DFT results

sX-LDA predicts that a 2D form of WMo₂Se₃Te₃ (remark: doubtful) has an ionisation energy of 5.18 eV. HSEsol gives Cr_Ti (7-fold site) in Ti₅Se₄ [I4/m, No. 87] (1/15 substitution) an average DOS within approximately ±0.4 eV of the Fermi level of 0.484 states/eV per atom. r²SCAN+rVV10 predicts that Ga_Si in zircon-type ZrSiO₄ (1/6 substitution) has a total magnetic moment per cell of 0.912 μ_B and a highest spin moment of any atom of 0.094 μ_B. PBEsol+DMFT gives neutral V_Bi in Ti₃Bi [Pm3̄n, No. 223] (supercell of 32 atoms) a maximum long-time d-shell magnetic moment in the paramagnetic phase of 0.426 μ_B and a maximum equal-time d-shell moment of 1.728 μ_B.